Nb4TaBa2O9 in P4/mmm was studied in r2SCAN, where its shear modulus equals 117 GPa, its Young's modulus equals 293 GPa, its Poisson ratio equals 0.25, its volumetric mass density equals 7.54 g cm⁻³, its K equals 192 GPa and its universal anisotropy index A^U equals 0.22. Ga3Au2Mg3 in Cmcm was studied in r2SCAN, where its Ga–Ga nearest-neighbor distance equals 2.55 Å, its nearest-neighbour Au–Ga distance equals 2.56 Å, its nearest-neighbour Mg–Ga distance equals 2.73 Å and its nearest-neighbour Mg–Au distance equals 2.81 Å. Within r2SCAN+rVV10, InZnBa4 in P4/mmm (remark: metallic, and in good metals electrons carry most of the heat) is found to have a κe at 300 K (Wiedemann–Franz, r2SCAN) of 15 W/mK, a K/G of 1.63, a speed of longitudinal sound waves of 2.49 km s⁻¹, a transverse sound velocity of 1.45 km s⁻¹, an average elastic wave velocity vm of 1.61 km s⁻¹, a TD of 135 K and an amorphous limit of the lattice thermal conductivity of 0.24 W/mK. Within r2SCAN, Ir2WMg in P4/mmm is found to have a formation energy per atom of -0.4 eV atom⁻¹. Within r2SCAN+rVV10, VNb2TaTe8 in R3m is found to have a shear modulus of 22.8 GPa, a Young's modulus of 56.0 GPa, a Poisson ratio of 0.23, a volumetric mass density of 7.33 g cm⁻³, a K of 29.3 GPa and a universal anisotropy index A^U of 1.7. Within r2SCAN+rVV10, AgMgInSe3 in Cm is found to have a hydrostatic pressure coefficient of the energy gap of 41.0 meV/GPa, a theoretical volumetric deformation potential of the energy gap of -2.13 eV, a theoretical change in the smallest direct energy gap per unit volumetric strain of -2.15 eV and a K of 52.0 GPa. Within r2SCAN+rVV10, C16H16N2O2S in P-1 is found to have an occupation n_2p per C atom of 2.7, a mean energy of the filled carbon 2p states measured from the valence band edge of -5.12 eV, an occupation n_1s per H atom of 0.7, a mean energy of the filled hydrogen 1s states measured from the valence band edge of -5.91 eV, an occupation n_2p per O atom of 4.4 and a mean energy of the filled oxygen 2p states measured from the valence band edge of -4.29 eV. Within r2SCAN, HfFeAs in Pnma is found to have a Hf-5d N(EF) per eV per Hf atom of 0.43, a Fe-3d N(EF) per eV per Fe atom of 0.61, an As-4s N(EF) per eV per As atom of 0.009 and an As-4p N(EF) per eV per As atom of 0.063. AlIrO4 in Cmmm was studied in r2SCAN, where its σ_abs/V for a small spherical nanoparticle in water at λ = 400–700 nm equals 15 μm²/μm³ and its σ_abs/V for a small spherical nanoparticle in water at λ = 700–1350 nm equals 10 μm²/μm³. HgBiTeI in P3m1 was studied in r2SCAN+rVV10, where its nearest-neighbour Bi–Te distance equals 3.03 Å, its nearest-neighbour Bi–I distance equals 3.27 Å and its nearest-neighbour Hg–I distance equals 3.60 Å. Tl2GaAlS4 in I-4 was studied in r2SCAN+rVV10, where its conduction-band effective mass equals 0.43 mₑ. AuCo4Ti5 in P4/mmm was studied in r2SCAN, where its theoretical Eg equals 0.0 eV. TlRb4F5 in I4 was studied in r2SCAN, where its average Rb Bader charge equals 0.88 e, its average Tl Bader charge equals 0.80 e and its average F Bader charge equals -0.87 e. Ti3Mn5Ca7SrO24 in Cm was studied in r2SCAN+U, where its nearest-neighbour Mn–O distance equals 1.87 Å, its nearest-neighbour Ti–O distance equals 1.91 Å, its nearest-neighbour Ca–O distance equals 2.32 Å and its nearest-neighbour Sr–O distance equals 2.40 Å. Within r2SCAN+rVV10, La8S11 in Cmcm is found to have an occupation n_5d per La atom of 1.8, an occupation n_4f per La atom of 0.2, a band center ε_4f − EF of occupied La states of -3.42 eV, an occupation n_3p per S atom of 4.6 and a band center ε_3p − EF of occupied S states of -4.02 eV. Within r2SCAN+rVV10 shifted to the HSE06 gap, ordered K0.5Na0.5PbCl3 in R3 is found to have a long-wavelength refractive index of 1.86, an electronic part of the relative permittivity (εel) of 3.48, an index of refraction n for 589 nm light of 1.92, a static electronic birefringence of 0.016, a birefringence Δn at 589 nm of 0.017 and a V-number of 20.